Computed values

Calculations on ScGa$_2$In$_3$N$_6$ (C2/m, #12) (+1% uniaxial strain along [001]) with mBJ yield a calculated smallest direct gap of 2.506 eV.
Calculations on SnSi5N8 (R-3m) with PBEsol yield a shear modulus (Hill average) of 211.3 GPa, a Young's modulus (Hill average) of 504.1 GPa, an elastic constant C11 of 583.7 GPa, an elastic constant C12 of 137.2 GPa and an elastic constant C13 of 101.5 GPa.
With HSE06, we obtain for a 2D form of W$_2$S$_3$Se a calculated smallest direct gap of 2.303 eV.
With PBEsol, we obtain for AuGaS$_3$ (Cc, #9) a lattice constant a of 5.504 Å, a lattice constant b of 11.27 Å, a lattice constant c of 6.851 Å, a density of 6.120 g/cm³, a mean distance to the nearest neighbour of 2.360 Å and a β of the conventional cell of 112.0 °.
Calculations on TiMo (R$\bar{3}$m, #166) with SevenNet-0 (machine-learned potential) (remark: doubtful: it relaxed to a cell whose proportions differ from the given one's by over 8%) yield a volume of 16.7 Å³/atom.
Calculations on AuZn$_2$ (I4/mmm, #139) (+1.5% uniaxial strain along [110]) with vdW-DF-cx yield a lowest optical phonon at the zone centre (negative if imaginary) of 107.3 cm⁻¹.
Calculations on InAlO$_3$ (R3c, #161) with MACE-MPA-0+D3(BJ) (machine-learned potential) yield a formation energy of -2.48 eV/atom.
With PET-OMat-S (machine-learned potential), we obtain for Li$_2$BiNbSe$_6$ (P4/m, #83) a volume of 26.5 Å³/atom.